First-principles data

Task: estimate the phonons alone in r²SCAN, at 300 K result for V9CON7 in P-6m2 (spin-orbit: if heavy).
Answer: phonon-limited resistivity at 300 K 22.37 μΩ cm and mean free path of electrons at 300 K in r2SCAN, with any correction for spin-orbit coupling 35.8 nm

Task: estimate the r²SCAN+rVV10, from the optical spectrum result for ThAsS in P4/nmm.
Answer: plasma energy of the free electrons 5.37 eV

Q: What does r²SCAN+U give for Mg2P2O7 (magnesium pyrophosphate) in Fdd2 (no spin)?
A: The energy of formation is -2.85 eV/atom.

Q: What does r2SCAN meta-GGA give for WTc4Si3 in I4/mcm?
A: The net moment is 0.00 μB/atom.